Task: estimate the r²SCAN result for theta-Al2O3 [C2/m] (at 600 K).
Answer: single-grain lattice thermal conductivity κl (a axis, 100 nm grain) 8.8 W/mK, grain-interior phonon thermal conductivity parallel to b at 100 nm grain size 18 W/mK and phonon thermal conductivity in the c direction inside one 100 nm grain 10 W/mK